{"formula": "Al3N2P", "sg": "P3m1", "case": "Zn_Al (site 3 of 6), substitution level 1/18", "xc": "PBE", "energy of substitution [eV]": 1.12}
{"formula": "ZrSn2Se3S3", "case": "isolated sheet", "xc": "PBEsol", "enthalpy of formation [eV atom⁻¹]": -0.69}
{"formula": "ScBi2AlO6", "sg": "R3", "xc": "LDA", "static dielectric constant κ": 44.7}
{"formula": "hexagonal gallium(II) telluride", "case": "isolated sheet, 1L nanosheet", "xc": "PBEsol+D3", "electron affinity [eV]": 3.78}
{"formula": "indium(III) phosphide", "case": "slab model of the (110) surface, ca. 8 Å thick, outermost phosphorus exchanged for arsenic", "xc": "PBEsol", "average distance from each atom to its closest neighbor [angstrom]": 2.540, "thickness d from the bottommost to the topmost atom [angstrom]": 7.024, "nearest-neighbour separation between a substitutional atom and the host film [angstrom]": 2.590}
{"formula": "t-zirconium dioxide", "case": "N_O, dopant: N, 6.25%", "expt.": "undoped ZrO2 (tetragonal, P42/nmc): band gap 5.8 eV", "xc": "HSE06@PBE", "calculated maximum gap around the Fermi energy [eV]": 3.021, "calculated E_gap (HOMO-LUMO) [eV]": 1.655, "net magnetic moment of the simulation cell (spin only) [μB]": 1, "maximum spin magnetic moment on a single atom [μB]": 0.229}
{"formula": "TaNbO5", "sg": "P2/m", "xc": "HSE06", "calculated maximum gap around the Fermi energy [eV]": 4.138, "calculated E_gap (HOMO-LUMO) [eV]": 4.138}
{"formula": "SnGeSb2Te5", "sg": "Cm", "xc": "PBE", "mean bond length at the Te site for 4-fold coordination [angstrom]": 3.070}
{"formula": "scandium tantalate(010)", "sg": "P-1", "case": "film 15.3 angstroms in thickness", "xc": "r2SCAN", "surface energy [J m-2]": 2.09}
{"formula": "TaSTe", "sg": "I-4m2", "case": "neutral Te vacancy, 24-atom cell", "xc": "PBE", "remark": "doubtful", "DOS within ~0.4 eV of EF [states/eV per atom]": 0.503}
{"formula": "CoAg intermetallic", "sg": "R-3m", "case": "(11-20) surface plane, film 8.1 angstroms in thickness", "xc": "PBE", "average distance from each atom to its closest neighbor [angstrom]": 2.505, "slab thickness d between the centres of the outermost atoms [angstrom]": 7.118, "shortest interatomic distance [angstrom]": 2.286}
{"formula": "rock-salt calcium telluride(110)", "sg": "Fm-3m", "case": "film 6.7 angstroms in thickness", "xc": "LAK", "E_vac − E_VBM [eV]": 4.13}
{"formula": "ordered AlP0.5As0.5", "sg": "R3m", "xc": "PBE+D3(BJ)", "speed of sound (shear waves, polycrystal) [km/s]": 3.819, "elastic Debye temperature θD [K]": 454.3}
{"formula": "zinc-blende Sn0.5Ge0.5", "xc": "PBE", "volume [A^3/atom]": 29.9}
{"formula": "WMoSe3Te", "sg": "P3m1", "case": "V_Se⁰ (site 5 of 6), relative to the pure elements, supercell of 36 atoms", "xc": "MACE-MPA-0 (machine-learned potential)", "remark": "doubtful: it includes the strain energy of another functional's geometry", "E_form [eV]": 2.72}
{"formula": "barium calcium titanium oxide BaCa3Ti4O12", "sg": "Im-3m", "xc": "r2SCAN", "remark": "doubtful: the cell and its end members may not have kept one structure", "ΔE_mix vs. Pm-3m BaTiO3 and Pm-3m CaTiO3 [meV per atom]": 8.775}
{"formula": "Ga2AlAs2Sb", "sg": "Imm2", "case": "(010) surface, 4.1 Å film", "xc": "PBEsol", "E_vac − E_VBM [eV]": 4.97}
{"formula": "calcium nickel silicide CaNi2Si2", "sg": "I4/mmm", "case": "(100) surface plane, film 3.9 angstroms in thickness", "xc": "PBEsol", "DOS within ~0.2 eV of EF [states/eV per atom]": 0.785}
{"formula": "Zr3Si3N8", "sg": "R3", "case": "N_i⁰, calculated in a cell of 28 atoms", "xc": "r²SCAN0", "remark": "doubtful: the k-mesh, or the interpolation on it, may be too coarse", "calculated maximum gap around the Fermi energy [eV]": 3.711, "net magnetic moment of the simulation cell (spin only) [μB]": 0.250, "maximum spin magnetic moment on a single atom [μB]": 0.074}
{"formula": "BiSb3O4Br4", "case": "Si_Sb (site 2 of 2) in a sheet, substitution level 1/6", "xc": "PBEsol", "remark": "doubtful", "net magnetic moment of the simulation cell (spin only) [μB]": 0.333, "maximum spin magnetic moment on a single atom [μB]": 0.034}
{"formula": "B2 PdCu(110)", "case": "film 6.4 angstroms in thickness", "xc": "r2SCAN", "remark": "doubtful", "DOS within ~0.2 eV of EF [states/eV per atom]": 0.714}
{"formula": "ordered Zn0.75Cd0.25Te", "sg": "Pm-3m", "xc": "PET-OMAD-S (machine-learned potential)", "volume [A^3/atom]": 23.9}
{"formula": "Ti5Te2Se2(110)", "sg": "C2/m", "case": "film 13.4 angstroms in thickness", "xc": "PBEsol", "average distance from each atom to its closest neighbor [angstrom]": 2.566, "slab thickness d between the centres of the outermost atoms [angstrom]": 11.72, "shortest interatomic distance [angstrom]": 2.414}
{"formula": "ordered CdS0.5Se0.5", "sg": "R-3m", "case": "Cd_i⁰, calculated in a cell of 28 atoms", "xc": "LDA", "DOS within ~0.4 eV of EF [states/eV per atom]": 0.101}